DFT results

Q: What does HISS give for a vacant Ga site with added H near the interface between amorphous HfO2 and the amorphous InGa3Zn2O8 beneath it (at a depth of 3.0 Å in amorphous InGa3Zn2O8 from interface 1) (remark: one site in one model; a metastable level in HSE06; the glass itself may hold the carrier; includes a wider rearrangement of the stack; the same calculation in HSE06 missed its lab check)?
A: The (0/-1) charge transition level above the a-InGa3Zn2O8 VBM is 3.15 eV.

Q: What does TASK give for an O vacancy near the interface of amorphous Al2O3 on amorphous InGa3Zn2O8 (1.2 Å into the amorphous Al2O3 from interface 1, at a site bonded to 2 Al + 1 Ga) (remark: one site in one model; a nearby site is lower; a lower state of another sort isn't counted; includes a wider rearrangement of the stack; not converged with the cell's size; a lower structure may be missing; the same calculation in HSE06 missed its lab check)?
A: The (+2/0) charge transition level above the a-InGa3Zn2O8 VBM is 2.36 eV.